First-principles data

According to r²SCAN+rVV10, monoclinic Au2Cs2Se3 [C2/c] has a mn* at 11° to the bc-plane normal of 0.43 mₑ, a conduction-band effective mass at 11° from the c axis of 1.5 mₑ and an electron m* (∥ b) of 19 mₑ.

At the r2SCAN meta-GGA level, Ba2MgB6O12 [R-3] shows an electron effective mass in the ab plane of 0.67 mₑ and an electron effective mass along c of 0.43 mₑ.

According to r2SCAN meta-GGA, Cu2MnGeSe4 [I-42m] has an electron effective mass in the ab plane of 0.18 mₑ and an electron effective mass along c of 0.16 mₑ.

At the r2SCAN meta-GGA level, orthorhombic GeO2SSr [Cmcm] shows an electron effective mass along c of 0.32 mₑ, an electron m* (∥ b) of 0.44 mₑ and a me* along a of 0.64 mₑ.

According to r²SCAN+U, Ra3Ti3O8 [P-1] has an effective electron mass at 14° to the [11−1] direction of 0.77 mₑ, an effective electron mass at 11° to the [1−1−1] direction of 1.2 mₑ and an effective electron mass at 26° to the [1−11] direction of 23 mₑ.

At the r²SCAN+rVV10 level, triclinic ClCuGaI3 [P1] shows an effective electron mass at 2° to the [1−10] direction of 0.57 mₑ, an effective electron mass at 4° to the [110] direction of 1.3 mₑ and an electron effective mass me* at 3° from the (001) normal of 1.7 mₑ.

According to r²SCAN+rVV10, orthorhombic CuNaSe3Th [Cmcm] has a me* along a of 0.68 mₑ, an electron m* (∥ b) of 1.1 mₑ and an electron effective mass along c of 2.4 mₑ.

At the r²SCAN+rVV10 level, triclinic In2(C2O4)(SeO3)2·4H2O [P-1] shows an effective mass of electrons at an angle of 12° to the crystallographic b axis of 3.2 mₑ and a mn* at 21° to the bc-plane normal of 7.9 mₑ.

At the r²SCAN+rVV10 level, trigonal Cl6INb3Se [P3m1] shows an electron effective mass in the ab plane of 8.1 mₑ and an electron effective mass along c of 1.8 mₑ.

According to r2SCAN meta-GGA, trigonal ordered Ge0.5Si0.5O2 [P3_121] has an electron effective mass in the ab plane of 0.50 mₑ and an electron effective mass along c of 0.48 mₑ.

According to r²SCAN+rVV10, monoclinic Ba2PaS6Tl3 [C2/m] has an electron effective mass in a direction tilted 5 degrees from the a axis of 13 mₑ and an electron m* (∥ b) of 15 mₑ.

According to r²SCAN+rVV10, MgMnGa4Se8 [C2] has an effective electron mass at 7° to the [101] direction of 0.28 mₑ, an effective electron mass at 7° to the [10−1] direction of 0.29 mₑ and an electron m* (∥ b) of 0.33 mₑ.